{"formula": "Mo₃O₁₂TiZn₄", "sg": "Cm, No. 8", "xc": "a fit to the RPA's screening (on r2SCAN's bands)", "range-separation parameter [Å⁻¹]": 1.43}
{"formula": "Ac₆AsS₅", "sg": "C2/m, No. 12", "xc": "r2SCAN meta-GGA", "magnetic moment [μ_B/atom]": 0.00}
{"formula": "Ba₃Pt₂", "sg": "R3̄, No. 148", "xc": "r2SCAN+rVV10", "E_form [eV atom⁻¹]": -0.74}
{"formula": "PbMg4Zn14Sn3Te2O32", "sg": "C2", "xc": "HSE06 hybrid DFT", "calculated E_gap with SO coupling [eV]": 3.04, "ρ_calc [g/cm3]": 6.07}
{"formula": "Ba₂KS₅Sb", "sg": "I4/mcm, No. 140", "xc": "r2SCAN+rVV10", "E_form [eV atom⁻¹]": -1.42}
{"formula": "theta-aluminium oxide", "xc": "HSE06 hybrid DFT", "calculated lowest direct bandgap [eV]": 6.88, "lab value": "Al2O3 (α (corundum), R-3c): band gap = 9.0 eV (approximate value)"}
{"formula": "Br₄CaLiNa", "sg": "Pnma, No. 62", "xc": "r2SCAN meta-GGA", "E_form [eV atom⁻¹]": -2.00}
{"formula": "Al₇Mn₄Te₁₆Y", "sg": "P4̄, No. 81", "xc": "HSE06 hybrid DFT", "volume [A^3/atom]": 32.9}
{"formula": "(101̄10) CN₄Ti₅ surface", "sg": "R3̄m, No. 166", "xc": "the study of adsorption in HSE06+D4 (starting from r2SCAN's structures)", "ΔE_ads of H (HSE06-D4) [eV]": 0.09}
{"formula": "Cd₄MgSe₅", "sg": "I4̄, No. 82", "xc": "r2SCAN+rVV10", "magnetic moment [μ_B/atom]": 0.00}
{"formula": "(001) CSeTa₂ surface", "sg": "P4/nmm, No. 129", "xc": "r2SCAN meta-GGA", "surface energy [J m⁻²]": 0.08}
{"formula": "(101) Ag₂SiTe₄Zn surface", "sg": "I4̄, No. 82", "xc": "r2SCAN meta-GGA", "surface energy [J m⁻²]": 0.28}
{"formula": "(310) SiTe₄Y₅ surface", "sg": "I4/m, No. 87", "xc": "r2SCAN meta-GGA", "remark": "on (310), with the saddle 0.04 eV below the gas", "r²SCAN barrier height Eb for dissociative chemisorption of gaseous NH₃ [eV]": 0.00}
{"formula": "B₈F₃₂GdLiMg₂", "sg": "C2/m, No. 12", "xc": "r2SCAN+rVV10", "remark": "the magnetic order is undecided", "magnetic moment [μ_B/atom]": 0.16}
{"formula": "Ba₃N₃₉Na₆Zr₂₆", "sg": "P3, No. 143", "case": "H interstitial", "xc": "r2SCAN meta-GGA", "Eb of one added H atom [eV]": 2.10, "excess volume of the cell with one added H atom over the pristine cell [Å^3]": -1.2, "net spin moment change of the simulation cell after inserting one hydrogen atom [Bohr magnetons]": 0.00}
{"formula": "(102) GeRh₂Ti surface", "sg": "I4/mmm, No. 139", "xc": "r2SCAN meta-GGA", "surface energy [J m⁻²]": 1.90}
{"formula": "HZO", "sg": "Cmmm, No. 65", "xc": "HSE06 hybrid DFT", "calculated lowest direct bandgap [eV]": 5.30, "calculated E_gap with SO coupling [eV]": 5.30}
{"formula": "(0001) Pt₃Rh₆Sn surface", "sg": "R3̄m, No. 166", "xc": "r2SCAN meta-GGA", "surface energy [J m⁻²]": 1.04}
{"formula": "Hg₂O₇Pd₂", "sg": "Fd3̄m, No. 227", "xc": "r2SCAN meta-GGA", "maximum atomic magnetic moment μ_max [Bohr magnetons]": 0.34, "saturation magnetisation μ_0M_s [T]": 0.13, "absolute spin polarisation at the Fermi level [%]": 33, "ferromagnetic stabilization energy relative to the lowest competing magnetic order [meV per magnetic atom]": 28}
{"formula": "Li2Ti4N5", "sg": "C2/m", "xc": "r2SCAN meta-GGA", "volume [A^3/atom]": 10.3}
{"formula": "Ca₃GeS₂Se₂", "sg": "P2₁, No. 4", "xc": "r2SCAN+rVV10", "hydrogenic donor ionization energy ED [meV]": 26.1, "donor Bohr radius [Å]": 20.2, "effective static dielectric constant seen by a point charge": 13.3}
{"formula": "Au₂Ca₃Ni₃", "sg": "R3̄m, No. 166", "xc": "r2SCAN meta-GGA", "shear modulus of elasticity [GPa]": 33, "elastic modulus [GPa]": 86}
{"formula": "Al₂₆O₄₀", "sg": "C2/m, No. 12", "xc": "HSE06 hybrid DFT", "calculated Eg [eV]": 4.87}
{"formula": "B₄Mn₂W", "sg": "Immm, No. 71", "xc": "DFT (PBEsol)", "magnetic moment [μ_B/atom]": 0.48}
{"formula": "Au₃Cs₂Cu₃S₄", "sg": "Cm, No. 8", "xc": "r2SCAN+rVV10", "volume [A^3/atom]": 22.0}
{"formula": "Ba₂PtSe", "sg": "R3̄m, No. 166", "xc": "r2SCAN meta-GGA", "volume [A^3/atom]": 34.8}
{"formula": "(001) BaGaMg₄ surface", "sg": "Pmma, No. 51", "xc": "r2SCAN meta-GGA", "surface energy [J m⁻²]": 0.55}
{"formula": "Mn₃N₄Sc", "sg": "Pm3̄m, No. 221", "xc": "r2SCAN meta-GGA", "magnetic moment [μ_B/atom]": 0.49}
{"formula": "RaNbO3", "sg": "Pm-3m", "case": "(211) surface", "xc": "r2SCAN meta-GGA", "E_vac − EF [eV]": 2.29}
{"formula": "Cs4Ag2VAsTe8", "sg": "P-1", "xc": "r2SCAN+rVV10", "shear modulus of elasticity [GPa]": 6, "elastic modulus [GPa]": 16}
{"formula": "scandium(III) selenide", "sg": "R3̄m, No. 166", "xc": "r2SCAN+rVV10", "ρ_calc [g/cm3]": 4.50, "energy relative to competing phases [meV/atom]": 68, "atomisation energy per atom [eV atom⁻¹]": 5.21, "lab value": "Sc2Se3 (Fddd): cohesive energy = 4.91 eV per atom (heats of formation); Sc2Se3 (Sc2S3 type, orthorhombic, Fddd): density = 4.55 g/cm³ (298 K)"}
{"formula": "Hf₇O₄₈RhV₇W₅", "sg": "P1, No. 1", "xc": "HSE06 hybrid DFT", "calculated Eg [eV]": 3.51}